First-principles data

According to r2SCAN+rVV10, the (111) surface of Sb4(CO4)(PO4)3 in Cm (remark: perhaps lowered by a distortion) has a surface formation energy of 0.4 J/m². At the DFT-PBEsol level, the hexagonal Mo$_{3}$RbS$_{3}$(10-10) surface in P6$_{3}$/m, no. 176 shows a surface formation energy of 0.2 J/m². At the DFT-r2SCAN level, a (10-1)-oriented surface of Ca$_2$Ga$_2$GeO$_7$ in #4 shows a surface formation energy of 1.0 J/m². According to r2SCAN+rVV10, the (201) surface of Sb2Se2S in Pnma has a surface formation energy of 0.3 J/m². At the DFT-r2SCAN level, a (101)-oriented surface of MnCu$_{12}$Ga$_3$ in #123 shows a surface formation energy of 1.7 J/m². According to DFT-r2SCAN, a (131)-oriented surface of Zr$_3$AsN in #63 has a surface formation energy of 1.7 J/m². At the r2SCAN+rVV10 level, the (100) surface of Sc5Ge4 in Pnma shows a surface formation energy of 1.5 J/m². According to r2SCAN+rVV10, a (10-11)-oriented surface of Bi$_3$In$_3$S$_8$ in #166 has a surface formation energy of 0.3 J/m².